How well do first-principles methods describe CeTe2 (P4/nmm)?

### Lattice constant a
| source | value | notes |
|---|---|---|
| PBEsol | 4.443 Å | calculated |
| measured | 4.52 Å | Cu2Sb type |

### Lattice constant c
| source | value | notes |
|---|---|---|
| PBEsol | 8.871 Å | calculated |
| measured | 9.12 Å | Cu2Sb type |